DFT-r2SCAN predicts that V_O–Sr_Hf in ordered Hf0.5Zr0.5O2 (space group #7) (ordered alloy) (remark: the host may rearrange around Sr_Hf–v_O(+2)) has a transition level above valence band (+2/0) of 0.00 eV.
DFT-r2SCAN predicts that the (10-10) surface of Ru (space group P63/mmc) (ending in Ru over 2 Ru) has an outer atoms move out from slab middle (Ru) of -0.07 Å.
DFT-HSE06 predicts that the (110) surface plane of chalcopyrite MgSnAs2 (outermost layer MgSnAs2, subsurface MgSnAs2, from the bulk band edges) has an ionization energy of 5.5 eV.
r²SCAN with HSE06 band edges gives Cl on O's site in ScVO4 (space group Cmcm) (site 8f at 0 0.24 0.04) (remark: further charges may be stable) a zero phonon line (hole capture at charge 0) of 3.27 eV, a relaxation energy (hole capture at charge 0) of 1.07 eV, a mean phonon energy (hole capture at charge 0) of 77 meV, a lower bound on the Huang Rhys factor (hole capture at charge 0) of 14.0, a classical barrier to nonradiative capture (hole capture at charge 0) of 1.12 eV and an emission peak if radiative (hole capture at charge 0) of 2.19 eV.
DFT-r2SCAN gives the (11-20) surface plane of YbPdPb (space group #189) (outermost layer 2 Pb, subsurface 3 Pd) a work function of 4.0 eV.
r²SCAN+rVV10 with HSE06 band edges gives Pr on Mg's site in MgBe2Te3 (space group Cc) (remark: further charges may be stable) a zero phonon line (hole capture at charge 0) of 1.94 eV, a relaxation energy (hole capture at charge 0) of 0.40 eV, a mean phonon energy (hole capture at charge 0) of 32 meV, a classical barrier to nonradiative capture (hole capture at charge 0) of 1.45 eV, an emission peak if radiative (hole capture at charge 0) of 1.53 eV and an emission width at 300 K (hole capture at charge 0) of 0.36 eV.
r²SCAN+rVV10 with HSE06 band edges gives the point defect V_Se in BaLaAgSe2S (space group #63) (growth conditions giving the lowest defect formation energy) (remark: further charges may be stable) a formation energy with Fermi level in mid gap of 2.52 eV.
r²SCAN with HSE06 band edges gives the point defect F_O in MgTeO4 (space group #13) (4g, (x, y, z) = (0.24, 0.12, 0.59), μi fixed by the compound's decomposition phases) a formation energy with Fermi level at valence band top (charge +1) of -1.43 eV and a formation energy with Fermi level at valence band top (charge -1) of 4.24 eV.